## single Co adatom on the Ir(100) surface
r2SCAN+rVV10 results
d_min(adatom–Ir) at the lowest-energy adsorption site: 2.48 Å
adsorption height at the most stable site, measured from the clean surface's topmost atom: 1.58 Å
Bader charge q in the most favorable site: 0.51 e
size of the adatom's Hirshfeld spin moment at its lowest-energy binding site: 2.39 μ_B